DFT results

compound & system & method & remark & result \\
\hline
Si(100)-(2×1), with one H on each dimer atom & (1-ethyl-1,4-cyclohexadiene)(ethylbenzene)ruthenium adsorbed, 1.18 nm² cell & transition-state theory on optB88-vdW//r²SCAN+rVV10 & not checked against measurements & common logarithm of k$_{des}$ in s⁻¹ for the molecularly adsorbed species leaving intact at 150 °C 9.3; common logarithm of k$_{des}$ in s⁻¹ for the molecularly adsorbed species leaving intact at 250 °C 11.0; common logarithm of k$_{des}$ in s⁻¹ for the molecularly adsorbed species leaving intact at 350 °C 12.2; common logarithm of k$_{des}$ in s⁻¹ for the molecularly adsorbed species leaving intact at 450 °C 13.0 \\
clean Ru(0001) & HfI4 adsorbed on a full inhibitor layer of 3-hexyne (bound by hexyne → C6H9* + ½ H2; 3.2 per nm²), lateral cell area: 1.57 nm² & transition-state theory on optB88-vdW//r²SCAN+rVV10 & not checked against measurements; with estimated vibrations & common logarithm of k$_{des}$ in s⁻¹ for the molecularly adsorbed species leaving intact at 150 °C 10.5; common logarithm of k$_{des}$ in s⁻¹ for the molecularly adsorbed species leaving intact at 250 °C 11.9; common logarithm of k$_{des}$ in s⁻¹ for the molecularly adsorbed species leaving intact at 350 °C 12.8 \\
a-SiO$_2$ with an OH site density of 4.1 sites/nm² & tris(dimethylamino)silane adsorbed on a full inhibitor layer of (dimethylamino)trimethylsilane (bound by SiMe3(NMe2) + H* → SiC3H9* + C2H7N; 2.8 per nm²), lateral cell area: 1.45 nm² & transition-state theory on ωB97M-V//r²SCAN+rVV10 & not checked against measurements; one patch of a glass that a learned potential made; the slab has a lower form; with estimated vibrations & common logarithm of k$_{des}$ in s⁻¹ for the molecularly adsorbed species leaving intact at 150 °C 11.0; common logarithm of k$_{des}$ in s⁻¹ for the molecularly adsorbed species leaving intact at 250 °C 12.4 \\
bare Cu(111) & tetrakis(ethylmethylamido)hafnium adsorbed on a full inhibitor layer of acetic acid (bound by AcOH → C2H3O2* + ½ H2; 6.7 per nm²), 1.48 nm² cell & transition-state theory on optB88-vdW//r²SCAN+rVV10 & not checked against measurements; with estimated vibrations & common logarithm of k$_{des}$ in s⁻¹ for the molecularly adsorbed species leaving intact at 150 °C 12.1 \\
amorphous Si$_3$N$_4$ with surface densities of 4.3 NH$_2$ and 4.3 NH per nm² & tricarbonyl(trimethylenemethane)ruthenium adsorbed on a full inhibitor layer of benzenethiol (bound by PhSH + NH2* → C6H5S* + NH3; 3.4 per nm²), lateral cell area: 1.16 nm² & transition-state theory on HSE06-D3(BJ)//r²SCAN+rVV10 & not checked against measurements; one patch of a glass that a learned potential made; the slab has a lower form; with estimated vibrations & common logarithm of k$_{des}$ in s⁻¹ for the molecularly adsorbed species leaving intact at 150 °C 12.7 \\
pristine TiN(100) & (2,4-dimethylpentadienyl)(ethylcyclopentadienyl)ruthenium adsorbed on a full inhibitor layer of butylphosphonic acid (bound by BuPO3H2 → PC4H10O3* + ½ H2; 5.6 per nm²), less one molecule per cell,, lateral cell area: 1.78 nm² & transition-state theory on r²SCAN+rVV10 & not checked against measurements; with estimated vibrations & common logarithm of k$_{des}$ in s⁻¹ for the molecularly adsorbed species leaving intact at 150 °C 12.6 \\
clean W(110) & tetrakis(dimethylamido)hafnium adsorbed on a full inhibitor layer of 1-hexyne (bound by BuCCH → C6H9* + ½ H2; 5.4 per nm²), less one molecule per cell,, lateral cell area: 1.48 nm² & transition-state theory on optB88-vdW//r²SCAN+rVV10 & not checked against measurements; with estimated vibrations & common logarithm of k$_{des}$ in s⁻¹ for the molecularly adsorbed species leaving intact at 150 °C 11.4; common logarithm of k$_{des}$ in s⁻¹ for the molecularly adsorbed species leaving intact at 250 °C 12.9 \\
amorphous HfO2 with 6.7 OH per nm² & tetrakis(dimethylamido)hafnium adsorbed on a full inhibitor layer of pivalic acid (bound by tBuCOOH + OH* → C5H9O2* + H2O; 3.3 per nm²), 1.19 nm² cell & transition-state theory on HSE06-D3(BJ)//r²SCAN+rVV10 & not checked against measurements; one patch of a glass that a learned potential made; with estimated vibrations & common logarithm of k$_{des}$ in s⁻¹ for the molecularly adsorbed species leaving intact at 150 °C 12.5 \\